Simulation summary

| Formula | Symmetry | System | Theory | Result |
|---|---|---|---|---|
| HfZrS4 | C2/m | -4.5% uniaxial strain along [010] | LDA | energy relative to the unstrained structure 21.08 meV atom⁻¹; uniaxial stress (+ tensile, − compressive) -7.164 GPa |
| D03 Fe3Al | - | +3.6% biaxial strain in (111), no Poisson relaxation | MEAM (force field) | energy relative to the unstrained structure 32.00 meV atom⁻¹; average in-plane normal stress (+ tensile, − compressive) 10.90 GPa |
| cubic CaYIr4 | No. 216 | +3% biaxial strain in (001), no Poisson relaxation | PET-OMat-S (machine-learned potential) | energy relative to the unstrained structure 36.63 meV atom⁻¹; average in-plane normal stress (+ tensile, − compressive) 9.858 GPa |
| rhombohedral MgCdO2 | No. 166 | (0001) biaxial strain, ε = +2% | PET-OMat-S (machine-learned potential) | energy relative to the unstrained structure 7.096 meV atom⁻¹; average in-plane normal stress (+ tensile, − compressive) 4.708 GPa |
| rhombohedral CdGaSbTe | No. 160 | (0001) biaxial strain, ε = +2.25% | r2SCAN | energy relative to the unstrained structure 8.703 meV atom⁻¹; average in-plane normal stress (+ tensile, − compressive) 1.829 GPa |
| BeHg3S4 | I-42m | -1% biaxial strain in the (001) plane | PBEsol | energy relative to the unstrained structure 0.922 meV atom⁻¹; average in-plane normal stress (+ tensile, − compressive) -0.681 GPa |
| CuPt-ordered Ga2PAs | No. 160 | +1% biaxial strain in (0001), no Poisson relaxation | MS0 | energy relative to the unstrained structure 5.687 meV atom⁻¹; average in-plane normal stress (+ tensile, − compressive) 1.816 GPa |
| monoclinic RbLiCdO2 | No. 12 | (001) biaxial strain, ε = +3% | MACE-MPA-0 (machine-learned potential) | energy relative to the unstrained structure 8.415 meV atom⁻¹; average in-plane normal stress (+ tensile, − compressive) 2.543 GPa |